Computed values

r2SCAN run on SrNbAsO6 (P312) finished: C11 = 247 GPa, C12 = 129 GPa, C13 = 56.9 GPa, C33 = 117 GPa, C44 = 41.3 GPa, C15 = 20.0 GPa
r2SCAN run on Mg₂CdS₃ (Fdd2) finished: C44 = 29.4 GPa, C55 = 29.5 GPa, C66 = 10.7 GPa
r2SCAN run on Nb₂Ru₃Ge₂ (R3m) finished: C11 = 366 GPa, C12 = 160 GPa, C13 = 155 GPa, C33 = 346 GPa, C44 = 84.7 GPa, C14 = -5.5 GPa
r²SCAN+rVV10 and r²SCAN run on C₁₆H₁₄K₂N₆O₅ (C2) finished: C44 = 8.6 GPa, C55 = 8.5 GPa, C66 = 2.3 GPa, C15 = -7.8 GPa, C25 = 0.3 GPa, C35 = -0.8 GPa
r²SCAN+rVV10 and r²SCAN run on BaZnOTe (P6₃mc) finished: C11 = 91.8 GPa, C12 = 46.9 GPa, C13 = 27.8 GPa, C33 = 74.0 GPa, C44 = 25.2 GPa
r2SCAN run on dehydrated K-natrolite (K₂Al₂Si₃O₁₀) finished: C11 = 44.8 GPa, C12 = 31.9 GPa, C13 = 15.1 GPa, C22 = 56.4 GPa, C23 = 6.2 GPa, C33 = 78.0 GPa
r2SCAN run on AgZn2InS4 (I-42m) finished: C11 = 86.5 GPa, C12 = 58.7 GPa, C13 = 60.6 GPa, C33 = 92.0 GPa, C44 = 32.2 GPa, C66 = 33.9 GPa
r²SCAN+rVV10 and r²SCAN run on ZrTe₅ (zirconium pentatelluride) (Cm) finished: C11 = 52.3 GPa, C12 = 16.4 GPa, C13 = 3.8 GPa, C22 = 84.7 GPa, C23 = 9.2 GPa, C33 = 29.9 GPa